Computed values

Formula & Symmetry & Theory & Remark & Result & expt. \\
\hline
Cu$_{2}$CdGe$_{4}$S$_{10}$ & No. 122 & HSE06 & - & calculated smallest direct band-gap energy E$_{g}$,dir 2.40 eV; calculated band gap with SOC 2.39 eV & - \\
Ca7Sc2O10 & P-1 & HSE06 & - & calculated smallest direct band-gap energy E$_{g}$,dir 5.61 eV & - \\
terbium bismuth oxide (Tb$_{3}$BiO$_{6}$) & No. 206 & HSE06 & 4f levels left out & calculated smallest direct band-gap energy E$_{g}$,dir 3.51 eV; calculated band gap with SOC 3.29 eV & - \\
pyrochlore lutetium pyrogermanate & - & HSE06 & - & calculated smallest direct band-gap energy E$_{g}$,dir 5.50 eV; density 8.53 g/cm^3 & - \\
La2CBr2 & P-3m1 & r²SCAN+D4 & - & calculated smallest direct band-gap energy E$_{g}$,dir 0.62 eV & - \\
yttrium silver zinc arsenide (YAgZnAs$_{2}$) & No. 156 & HSE06 & - & calculated smallest direct band-gap energy E$_{g}$,dir 0.94 eV; calculated band gap with SOC 0.82 eV; density 6.45 g/cm^3; energy above the lowest-energy combination of other phases 42 meV/atom & - \\
Na6Ca4(O2)(SO4)6 & P3 & HSE06 & - & calculated smallest direct band-gap energy E$_{g}$,dir 5.95 eV & - \\
Cu2HgSiS4 & Pmn21 & HSE06 & - & calculated smallest direct band-gap energy E$_{g}$,dir 1.69 eV; calculated band gap with SOC 1.69 eV; density 5.14 g/cm^3; energy above the lowest-energy combination of other phases -30 meV/atom & density = 5.218 g/cm³ (wurtz-stannite, 300 K, X-ray) \\
potassium barium telluride (K$_{2}$Ba$_{2}$Te$_{3}$) & No. 198 & HSE06 & - & calculated smallest direct band-gap energy E$_{g}$,dir 3.39 eV & - \\
ZnGeMoO$_{6}$ & No. 102 & HSE06 & - & calculated smallest direct band-gap energy E$_{g}$,dir 2.89 eV; calculated band gap with SOC 2.89 eV; density 5.87 g/cm^3; energy above the lowest-energy combination of other phases 140 meV/atom & - \\
SnV2Br6 & P-1 & HSE06 & - & calculated smallest direct band-gap energy E$_{g}$,dir 2.75 eV & - \\
strontium rhodium oxide (SrRh$_{2}$O$_{4}$) & No. 62 & HSE06 & - & calculated smallest direct band-gap energy E$_{g}$,dir 2.48 eV; calculated band gap with SOC 2.49 eV & - \\
RbKSi$_{4}$O$_{9}$ & No. 2 & HSE06 & - & calculated smallest direct band-gap energy E$_{g}$,dir 5.65 eV & - \\
MgScO(BO$_{3}$) & No. 26 & HSE06 & - & calculated smallest direct band-gap energy E$_{g}$,dir 5.38 eV & - \\
indium aluminum antimonide (InAl$_{3}$Sb$_{4}$) & No. 215 & HSE06+D3 & - & calculated smallest direct band-gap energy E$_{g}$,dir 1.48 eV; calculated band gap with SOC 1.25 eV; density 4.83 g/cm^3; energy above the lowest-energy combination of other phases 6 meV/atom & - \\
orthorhombic yttrium tungstate & No. 60 & HSE06 & - & calculated smallest direct band-gap energy E$_{g}$,dir 6.23 eV; calculated band gap with SOC 6.16 eV & - \\